Simulation summary

Compound; Symmetry; Case; Functional; Remark; Result
hexagonal VNb4N5; P-6m2, no. 187; substitutional oxygen impurity at the nitrogen site (site 2 of 3), 1 in 20; r2SCAN+D3(BJ); -; density of states within about 0.4 eV of the Fermi level 0.099 states/eV per atom
orthorhombic V3C2; Cmcm, no. 63; substitutional iron impurity at the vanadium site (4-fold site), 1 in 18; r2SCAN+rVV10; -; density of states within about 0.4 eV of the Fermi level 0.557 states/eV per atom
L1₂-ordered AgPt3; -; substitutional tin impurity at the silver site, 1 in 8; LDA; -; density of states within about 0.4 eV of the Fermi level 0.878 states/eV per atom
hexagonal CuNi3CaB; P6/mmm, no. 191; substitutional gold impurity at the copper site, 1 in 6; mBEEF; -; density of states within about 0.4 eV of the Fermi level 0.360 states/eV per atom
cubic AlInZr6; Pm-3, no. 200; substitutional germanium impurity at the aluminum site, 1 in 4; r2SCAN+D3(BJ)-ATM+SOC; -; density of states within about 0.4 eV of the Fermi level 1.066 states/eV per atom
monoclinic Al4Pt2Ir; C2/m, no. 12; -; SG4; -; density of states within about 0.4 eV of the Fermi level 0.142 states/eV per atom
tetragonal Mn2B; I4/mcm, no. 140; -; r2SCAN; -; density of states within about 0.4 eV of the Fermi level 0.919 states/eV per atom
tetragonal Hf2Ge; I4/mcm, no. 140; -; r2SCAN; -; density of states within about 0.4 eV of the Fermi level 0.416 states/eV per atom
orthorhombic Al6Mn; -; substitutional cadmium impurity at the manganese site, 1 in 6; HSEsol; -; density of states within about 0.4 eV of the Fermi level 0.249 states/eV per atom
trigonal Zr4S2Se5Te; P3m1, no. 156; substitutional bromine impurity at the tellurium site, 1 in 4; r2SCAN+D3(BJ); -; density of states within about 0.4 eV of the Fermi level 0.234 states/eV per atom
monoclinic Sn2Ge7C3; Cm, no. 8; substitutional silicon impurity at the carbon site (site 2 of 3), 1 in 9; HSE03; -; density of states within about 0.4 eV of the Fermi level 0.047 states/eV per atom
Mo; -; -; MS2; -; density of states within about 0.4 eV of the Fermi level 0.649 states/eV per atom
tetragonal NiRuSrSi2; I-4m2, no. 119; -; AM05; -; density of states within about 0.4 eV of the Fermi level 0.458 states/eV per atom
monoclinic Nb3Ti3Ge4; C2, no. 5; substitutional gallium impurity at the germanium site (site 2 of 3), 1 in 12; PBEsol; -; density of states within about 0.4 eV of the Fermi level 0.463 states/eV per atom
hexagonal SnCuZr; P63mc, no. 186; neutral copper-site vacancy, 36-atom cell; r2SCAN; -; density of states within about 0.4 eV of the Fermi level 0.374 states/eV per atom
cubic IrBaGe; P213, no. 198; -; vdW-DF; -; density of states within about 0.4 eV of the Fermi level 0.613 states/eV per atom
cubic Al2Np; Fd-3m, no. 227; substitutional strontium impurity at the neptunium site, 25% Sr; MGGAC; -; "density of states within about 0.4 eV of the Fermi level 0.468 states/eV per atom; spin polarisation near the Fermi level 9.16 %; net spin moment of the cell 12.99 μB; largest spin moment on one atom 4.020 μB"
Nb3Mo3AgAl; R3; neutral Ag-on-Mo antisite, 32-atom cell; HSE12; -; density of states within about 0.4 eV of the Fermi level 0.606 states/eV per atom
FeCoPd6; P4/mmm; Ni substituting for Co, 1 in 4; PBEsol; -; "density of states within about 0.4 eV of the Fermi level 1.232 states/eV per atom; spin polarisation near the Fermi level -49.29 %; net spin moment of the cell 27.4 μB; largest spin moment on one atom 3.209 μB"
MgHfBi; Fmmm; -; EV93; -; density of states within about 0.4 eV of the Fermi level 0.464 states/eV per atom
tetragonal SnIn6Ca; P4/mmm, no. 123; -; r2SCAN+SOC; doubtful; density of states within about 0.4 eV of the Fermi level 0.411 states/eV per atom
hexagonal Al5Mn; P6322, no. 182; neutral antisite manganese on the aluminum sublattice (site 1 of 3), 36-atom cell; v2-sregTM; -; "density of states within about 0.4 eV of the Fermi level 0.409 states/eV per atom; spin polarisation near the Fermi level 6.72 %; net spin moment of the cell 8.677 μB; largest spin moment on one atom 2.741 μB"
MoNbSe4; -; atomically thin sheet; HSE06; -; density of states within about 0.4 eV of the Fermi level 0.366 states/eV per atom
rhombohedral Sn2Pb2MgS5; R3m, no. 160; substitutional arsenic impurity at the sulfur site (site 3 of 5), 1 in 15; PBEsol; -; density of states within about 0.4 eV of the Fermi level 0.219 states/eV per atom
monoclinic W5MoTa12; Cm, no. 8; middle pair; r2SCAN+SOC; -; density of states within about 0.4 eV of the Fermi level 0.937 states/eV per atom
trigonal ZrHfSbAs; P-3m1, no. 164; neutral antimony self-interstitial, 32-atom cell; HSE06; -; density of states within about 0.4 eV of the Fermi level 0.323 states/eV per atom
AlNb4C3 MAX phase; -; substitutional molybdenum impurity at the niobium site (3-fold site), 12.5% Mo; PBEsol; -; density of states within about 0.4 eV of the Fermi level 0.356 states/eV per atom
Ca2Ir4ZnP3; P-4m2; neutral Ir vacancy (site 3 of 3), 30-atom cell; HSE06; -; density of states within about 0.4 eV of the Fermi level 0.260 states/eV per atom
orthorhombic Al3Ir2La; Cmcm, no. 63; -; r2SCAN+SOC; -; density of states within about 0.4 eV of the Fermi level 0.445 states/eV per atom
tetragonal Ag2MgAsS4; I-4, no. 82; neutral arsenic-site vacancy, 32-atom cell; LDA; -; density of states within about 0.4 eV of the Fermi level 0.310 states/eV per atom
CaCu2Al; R-3m; -; HISS; -; density of states within about 0.4 eV of the Fermi level 0.329 states/eV per atom
tetragonal Pt2CoFe; I4/mmm, no. 139; neutral iron-site vacancy, 32-atom cell; PBEsol; -; "density of states within about 0.4 eV of the Fermi level 0.956 states/eV per atom; spin polarisation near the Fermi level -37.00 %; net spin moment of the cell 40.99 μB; largest spin moment on one atom 3.024 μB"